crystal, symmetry, case, functional, result
AsGa3InP3, Amm2, -, MACE-MPA-0 (machine-learned potential), cell volume per atom 23 Å^3/atom
PtCu5, R-3m, -, DFT-LDA, computed E_gap 0.0 eV
ordered Sn0.25Ge0.75, P3m1, +1.5% shear deformation between [1-100] and [0001], rev-vdW-DF2, computed E_gap 0.0 eV
Ag3KSe2, C2/m, -, B3LYP, computed minimum direct band gap 1.258 eV
GaIn2P3, Imm2, uniaxially strained by -0.8% along [010], GGA-PBEsol, a 4.043 Å; unit-cell parameter b 12.05 Å; unit-cell parameter c 5.767 Å; mass per unit volume 4.637 g/cm3; average nearest-neighbor distance 2.417 Å; smallest first-neighbour distance of indium 2.528 Å
Cl3NbO, P4_2/mnm, pressure: 1.5 GPa, r2SCAN+rVV10, electron band mass 1.05 m0
vacancy-ordered double perovskite Br6Rb2Sn, Fm-3m, pressure: 2 GPa, GGA-PBEsol, Δn (n_e − n_o) 0.000
ordered CuCl0.5I0.5, P3m1, -, GGA-PBEsol, lowest Γ-point phonon frequency excluding acoustic modes (imaginary reported as negative) 27.96 cm^-1